Computed values

formula & symmetry & case & method & result \\
\hline
C$_{18}$H$_{12}$N$_4$ & P-1, triclinic & under 2 GPa pressure & r2SCAN+rVV10 & calculated smallest direct gap 1.409 eV \\
C$_4$H$_8$N$_2$O$_2$Se & P-1, triclinic & -0.5% isotropic strain within the (010) plane & DD-r2SCANH & calculated smallest direct gap 5.003 eV \\
Ag2SiS3 & P21/c & +3% uniaxial strain along [010], other dimensions held & HSE & calculated smallest direct gap 2.686 eV \\
Sc2In3YN6 & P3m1 & - & GW (G0W0 from r2SCAN) & calculated smallest direct gap 2.344 eV \\
Rb$_2$CaMgSb$_2$ & P-4m2, tetragonal & under uniaxial strain of +0.5% in the [001] direction & GGA-PBEsol & calculated smallest direct gap 1.256 eV \\
Cd$_2$Zn$_8$Se$_3$STe$_6$ & Pm, monoclinic & - & SCAN0 & calculated smallest direct gap 1.803 eV \\
high-temperature BaSiO$_3$ & - & +2.4% isotropic strain within the (001) plane & rSCAN & calculated smallest direct gap 5.265 eV \\
C$_5$H$_4$N$_2$O$_2$ & P2$_1$/m, monoclinic & ε = -3% along [010], all other strain components zero & HSE06+D3 & calculated smallest direct gap 4.391 eV; energy relative to the unstrained cell 0.878 meV/atom; uniaxial stress, positive in tension -0.761 GPa \\